Computed values

- Ta₂NbHfO₈ [Pmmm, #47]: r2SCAN meta-GGA (remark: doubtful: the cell and its end members may not have kept one structure) energy of mixing from Nb3HfO8 and Ta3HfO8 in the Pmmm structure -10.69 meV/atom